| formula | space group | system | functional | remark | result |
|---|---|---|---|---|---|
| c-silicon | - | Cr–B defect pair (Cr_{i}–B_{Si}), lowest-energy structure taken separately for each charge | HSE06 hybrid DFT | - | relaxation volume of the defect with charge 0 -8.5 Å^3; slope of the defect formation energy versus biaxial strain in the (001) plane (tensile positive) for charge state 0 65 meV/%; strain derivative of the defect formation energy for uniaxial stress along [110] (tensile strain positive), charge state 0, minimum over defect orientations 21 meV/%; dE_f/dε for uniaxial stress ∥ [110] (ε > 0 in tension, q = 0, max. over orientations) 40 meV/% |
| the reaction MoO2(NH)Br* → MoO2Br* + NH* on Mo/N-terminated β-Mo2N(001) | - | - | harmonic transition-state theory on RPBE//rev-vdW-DF2 | the program warned about an electronic state | log10(k1/s⁻¹), forward step, T = 200 °C 2.6; log10(k1/s⁻¹), forward step, T = 300 °C 4.5; log10(k1/s⁻¹), forward step, T = 400 °C 5.9 |
| germanium-I | - | divacancy (V_{Ge}–V_{Ge}), at the measured lattice, charge -1, spin 1/2, about Cs symmetry, nucleus: Ge with 3 Ge at 2.47 to 2.49 Å, 4.39 Å from the atom with the most spin | DD-PBE0 on HSE06 geometries | this charge is never the stable one; may be spin-contaminated | local spin population from Voronoi analysis -0.015 electrons |
| the intermediate in the aqueous cleavage of the In-Sb bond of InCl2(H2O)-SbH2 (a cluster model of InSb) by water | - | 3 further explicit waters, in pure water, hydrolysis; at this point: with the bond whole and no new group other than water on the metal | B3LYP-D4/C-PCM | - | r(In–Sb_leaving) 3.014 Å |
| bond-cleaving attack of water, assisted by F⁻, on the Si–N bond of the Si3N4 cluster model SiF3-NHSiH3 in the aqueous phase | - | explicit solvation by 3 further H2O, 1 mol dm⁻³ etchant, by an associative mechanism | LC-ωPBE-D3(BJ)/SMD//B3LYP-D4 | this method missed its lab check; the change with temperature is unreliable; another path, with a much lower barrier, may be taken instead; ωB97M-V's Si-N barriers are far below those from measured etch rates | log10 of the Eyring rate constant per bond (s⁻¹) at 80 °C and 1 M etchant 2.2 |
| non-crystalline In-Zn oxide of metal composition In:Zn = 1:3 | - | O atom (bonded to 1 In and 3 Zn; to 4 Zn without the defect; 3.71 Å from the defect) at an O vacancy holding one H (charge -1; as H on metal; the missing O was bonded to 1 In and 3 Zn; nearest metals Zn at 1.5 Å, Zn at 1.8 Å, In at 2.0 Å, Zn at 2.5 Å and Zn at 3.1 Å) | HSE06 on r²SCAN geometries | such values missed their lab check; a learned potential made the glass; it may ionize in a larger cell; metals trap two of the electrons, and in HSE06 such forms are almost never as stable as charge +1 | ¹⁷O quadrupole coupling constant (C_Q) 3.36 MHz |
| zinc-blende SiGe | F-43m | vacancy of Si, an ordered alloy, in its lowest form at each charge | DD-r²SCAN | the spin is unsure; not checked against measurements | relaxation volume of the defect with charge 0 -16.1 Å^3; biaxial strain coefficient of the defect formation energy ((001) plane, tensile positive), lowest value over all orientations, charge state 0 20 meV/%; max. slope of formation energy vs. (001) biaxial tensile strain across orientational variants of the defect, charge 0 300 meV/%; strain derivative of the defect formation energy for uniaxial stress along [110] (tensile strain positive), charge state 0, minimum over defect orientations 10 meV/%; dE_f/dε for uniaxial stress ∥ [110] (ε > 0 in tension, q = 0, max. over orientations) 145 meV/% |
| lithium aluminide (LiAl) | Fd-3m, #227 | interstitial Al (Al_{i}) | PBEsol + defect scattering theory | not checked against measurements; may not be converged with the cell's size; a host atom left its site as it relaxed; another form has nearly the same energy | dilute-limit defect resistivity per at.% 38.3 μΩ cm per at.% |